## methylated amorphous SiO2 (a model of SiOCH), with 2.8 Si-CH3 and 1.4 OH per nm², trichloro(cyclopentadienyl)hafnium adsorbed, 1.45 nm² cell
rev-vdW-DF2//r2SCAN+rVV10 results
remark: not checked against measurements; one patch of a glass that a learned potential made; the slab may have a lower form
molecular ΔE_ads (negative for binding): -0.62 eV